Q: What does PBEsol at r2SCAN's lattice give for Pt on Si's site next to interstitial Li in diamond cubic Si in Fd-3m (charge -1, Cs symmetry) (remark: the ground state's spin is unsure)?
A: The length of the Li–Pt bond at the defect center in a supercell of 64 lattice sites with single-k-point sampling is 2.448 angstrom.